DFT results

rev-vdW-DF2 gives EtOH adsorbed on bare TiN(100) (coverage 0.86 per nm², intact) a shortest bond from adsorbate O to surface Ti of 2.30 Å.